Simulation summary

## tetragonal Au2 Ta3 (#139)
r2SCAN meta-GGA results
states at the Fermi level: 0.62 per eV per atom

## V2Ir3Al (P4/mmm)
r2SCAN meta-GGA results
states at the Fermi level: 0.57 per eV per atom

## tetragonal ordered Hg0.75Zn0.25Se (#121)
r2SCAN+rVV10 results
states at the Fermi level: 0.002 per eV per atom

## Y2CoO5 (Pnma)
r2SCAN+U results
states at the Fermi level: 0.11 per eV per atom

## tetragonal Ba2 Ge4 Mg1 Pt3 (#115)
r2SCAN meta-GGA results
states at the Fermi level: 0.48 per eV per atom

## monoclinic Ba6 Pd2 S1 (#14)
r2SCAN meta-GGA results
states at the Fermi level: 0.71 per eV per atom

## monoclinic I2 Ir1 Th2 (#12)
r2SCAN+rVV10 results
states at the Fermi level: 0.53 per eV per atom

## cubic Hf1 Ir1 Mg1 Pd1 (#216)
r2SCAN meta-GGA results
states at the Fermi level: 0.46 per eV per atom

## orthorhombic Fe3 Si4 Ti2 (#64)
r2SCAN meta-GGA results
states at the Fermi level: 0.44 per eV per atom

## orthorhombic Au4 Ge2 La1 (#65)
r2SCAN meta-GGA results
states at the Fermi level: 0.29 per eV per atom

## YHfPd4Al2 (P-6m2)
r2SCAN meta-GGA results
states at the Fermi level: 0.59 per eV per atom

## orthorhombic Rh2 Si1 Y1 (#63)
r2SCAN meta-GGA results
states at the Fermi level: 0.40 per eV per atom

## trigonal Ag2 Cu1 Pd3 (#164)
r2SCAN meta-GGA results
states at the Fermi level: 0.46 per eV per atom

## monoclinic Ni2 Sb1 Te3 (#12)
r2SCAN meta-GGA results
states at the Fermi level: 0.59 per eV per atom

## tetragonal Al6 Cu1 La1 (#123)
r2SCAN meta-GGA results
states at the Fermi level: 0.25 per eV per atom

## monoclinic As1 Te5 Ti4 (#12)
r2SCAN meta-GGA results
states at the Fermi level: 0.45 per eV per atom